At the SevenNet-0 (machine-learned potential) level, monoclinic TaNb$_{3}$C$_{2}$N$_{2}$ [#12] shows a bulk modulus of 281 GPa. At the PET-MAD-S 1.6 (machine-learned potential) level, Cd2Hg5S7 [R3m] shows a bulk modulus of 56 GPa.